{"formula": "chalcopyrite AgGaS2(110) surface", "case": "7.9 Å thick layer", "xc": "LDA", "conduction band minimum below the vacuum level [eV]": 4.47}
{"formula": "CaSrO4", "sg": "I422", "case": "(100) surface, 12.1 Å film", "xc": "PBE0@PBE", "conduction band minimum below the vacuum level [eV]": 0.70}
{"formula": "Ge4Si", "sg": "C2/m", "case": "(100) surface, 5.8 Å film, hydrogen-capped", "xc": "GGA-PBE", "conduction band minimum below the vacuum level [eV]": 3.40}
{"formula": "PbSnTe2(110) surface", "sg": "P4/mmm", "case": "13.0 Å thick layer", "xc": "HSE06@PBE", "conduction band minimum below the vacuum level [eV]": 3.33}
{"formula": "Ag2S(100) surface", "sg": "Cmcm", "case": "7.0 Å thick layer", "xc": "GGA-PBEsol", "conduction band minimum below the vacuum level [eV]": 4.32, "experiment": "Ag2S (P21/c): electron affinity 3.66 eV"}
{"formula": "PbTe", "case": "(010)-oriented film, around 8 angstroms thick, outermost tellurium swapped out for sulfur", "xc": "LDA", "conduction band minimum below the vacuum level [eV]": 4.49}
{"formula": "theta-Al2O3", "sg": "C2/m", "case": "(100) surface, 5.7 Å film", "xc": "PBE+D3", "conduction band minimum below the vacuum level [eV]": 2.73, "experiment": "Al2O3 (amorphous): electron affinity 3 eV"}
{"formula": "ordered Si0.5Sn0.5(001) surface", "sg": "Pmma", "case": "18.3 Å layer with hydrogen surface passivation", "xc": "HSE", "conduction band minimum below the vacuum level [eV]": 3.82}